Within r²SCAN+U+rVV10, Na3Tl3MnCl8 [R-3m] is found to have a first-neighbor distance r(Mn–Cl) of 2.57 angstrom, a first-neighbor distance r(Na–Cl) of 2.77 angstrom and a first-neighbor distance r(Tl–Cl) of 3.16 angstrom. Within r²SCAN+U, VZnMg<sub>14</sub>O<sub>16</sub> [Pmmm, no. 47] is found to have a first-neighbor distance r(Mg–O) of 2.07 angstrom, a first-neighbor distance r(Zn–O) of 2.09 angstrom and a first-neighbor distance r(V–O) of 2.11 angstrom. Within r²SCAN+rVV10, La<sub>2</sub>SrTe<sub>4</sub> [Imma, no. 74] is found to have a first-neighbor distance r(La–Te) of 3.18 angstrom and a first-neighbor distance r(Sr–Te) of 3.29 angstrom. Y<sub>3</sub>LaSe<sub>4</sub> [P6<sub>3</sub>/mmc, no. 194] was studied in r²SCAN+rVV10, where its first-neighbor distance r(Y–Se) equals 2.86 angstrom and its first-neighbor distance r(La–Se) equals 3.05 angstrom. Within r²SCAN, Pd<sub>4</sub>Ba<sub>3</sub>P<sub>4</sub> [Pmmm, no. 47] is found to have a shortest P–P distance of 2.31 angstrom, a first-neighbor distance r(Pd–P) of 2.46 angstrom and a first-neighbor distance r(Ba–Pd) of 3.28 angstrom. Within r²SCAN, YTaNbIr2 [I-4m2] is found to have a first-neighbor distance r(Nb–Ir) of 2.57 angstrom, a first-neighbor distance r(Ta–Ir) of 2.57 angstrom and a first-neighbor distance r(Y–Ir) of 3.38 angstrom. YSr<sub>3</sub>B<sub>24</sub> [Pmmm, no. 47] was studied in r²SCAN, where its shortest B–B distance equals 1.66 angstrom, its first-neighbor distance r(Y–B) equals 3.02 angstrom and its first-neighbor distance r(Sr–B) equals 3.05 angstrom. AlZn<sub>4</sub>Sr<sub>2</sub>Ge<sub>3</sub> [P-4m2, no. 115] was studied in r²SCAN, where its first-neighbor distance r(Zn–Ge) equals 2.50 angstrom, its first-neighbor distance r(Zn–Al) equals 2.61 angstrom and its first-neighbor distance r(Sr–Ge) equals 3.27 angstrom. Pt<sub>4</sub>Rh<sub>4</sub>Mo [I4/mmm, no. 139] was studied in r²SCAN, where its shortest Pt–Pt distance equals 2.69 angstrom and its first-neighbor distance r(Mo–Rh) equals 2.72 angstrom. NaCs<sub>2</sub>GeAs<sub>2</sub> [Ibam, no. 72] was studied in r²SCAN+rVV10, where its first-neighbor distance r(Ge–As) equals 2.63 angstrom, its first-neighbor distance r(Na–As) equals 2.97 angstrom and its first-neighbor distance r(Cs–As) equals 3.61 angstrom. Within r²SCAN, AlMn<sub>2</sub>YC [Cmcm, no. 63] is found to have a first-neighbor distance r(Mn–C) of 1.86 angstrom, a first-neighbor distance r(Mn–Al) of 2.49 angstrom and a first-neighbor distance r(Y–C) of 2.69 angstrom. C<sub>2</sub>H<sub>12</sub>Fe<sub>2</sub>N<sub>2</sub>O<sub>10</sub>P<sub>2</sub> [P2<sub>1</sub>/c, no. 14] was studied in r²SCAN+U+rVV10, where its first-neighbor distance r(H–O) equals 0.97 angstrom, its first-neighbor distance r(N–H) equals 1.03 angstrom, its first-neighbor distance r(H–C) equals 1.09 angstrom, its first-neighbor distance r(P–O) equals 1.51 angstrom and its first-neighbor distance r(Fe–O) equals 1.99 angstrom. Within r²SCAN, ZnAl2 [Pnma] is found to have a first-neighbor distance r(Zn–Al) of 2.78 angstrom. RbBBr3 [Pnnm] was studied in r²SCAN+rVV10, where its shortest B–B distance equals 1.70 angstrom, its first-neighbor distance r(B–Br) equals 2.06 angstrom and its first-neighbor distance r(Rb–Br) equals 3.58 angstrom. Within r²SCAN+rVV10, Tl4Se2S [Cmcm] is found to have a first-neighbor distance r(Tl–S) of 2.62 angstrom and a first-neighbor distance r(Tl–Se) of 2.68 angstrom. C6H10N18O2 [P-1] was studied in r²SCAN+rVV10, where its first-neighbor distance r(H–N) equals 1.01 angstrom, its first-neighbor distance r(O–N) equals 1.29 angstrom, its first-neighbor distance r(C–N) equals 1.31 angstrom and its shortest N–N distance equals 1.31 angstrom.